Calculated properties

MgZn3Se4 in P-43m, interstitial Mo, an ordered alloy, in the growth that favours it most, with chemical potentials relative to the elements of 0 eV for Mo by r2SCAN with HSE06 band edges (remark: a lower state may be missing; an unsure finite-size correction; not checked against measurements) → E_form at the VBM (q = +4) 1.12 eV, E_form at the VBM (q = +3) 0.32 eV
Zn4SeS3 in No. 215, N(S), atomically ordered alloy, growth limit most favourable to defect formation, nitrogen and sulfur chemical potentials of -1.03 and -1.97 eV, respectively, measured from the elements by r2SCAN with HSE06 band edges (remark: not checked against measurements) → E_form at the VBM (q = +2) 3.25 eV, E_form at the VBM (q = +1) 3.12 eV, E_form at the VBM (q = -1) 3.16 eV, formation energy ΔEf with the Fermi level at the center of the bandgap 1.64 eV
zinc telluride (ZnTe), Gd(Zn), at the chemical-potential limit giving the lowest formation energy, Δμ(Gd) = -2.63 eV, Δμ(Zn) = -0.03 eV (elemental references) by r2SCAN+rVV10 with HSE06 band edges + a polaron self-interaction correction (remark: the guest's 4f shell is frozen; not checked against measurements) → E_form at the VBM (q = 0) 2.52 eV
zinc-blende AlP in F-43m, Ir on Al's site, in the growth that favours it most, with chemical potentials relative to the elements of -1.21 eV for Ir and -0.86 eV for Al by r2SCAN with HSE06 band edges (remark: not checked against measurements) → E_form at the VBM (q = +2) 1.52 eV, E_form at the VBM (q = +1) 1.99 eV, E_form at the VBM (q = 0) 3.13 eV, E_form at the VBM (q = -1) 4.77 eV, E_form at the VBM (q = -2) 7.25 eV, formation energy ΔEf with the Fermi level at the center of the bandgap 3.13 eV